DFT results

rhombohedral In7As2Bi5 (No. 160) was studied in N12 (remark: doubtful: it includes the strain energy of another functional's geometry), where its formation energy equals 0.1 eV/atom.